LaCoC$_2$ (Cc, monoclinic) by r²SCAN => average C nearest-neighbor distance 1.364 angstrom
LaCoBC (Cc, monoclinic) by r²SCAN => average C nearest-neighbor distance 1.491 angstrom, average B nearest-neighbor distance 1.491 angstrom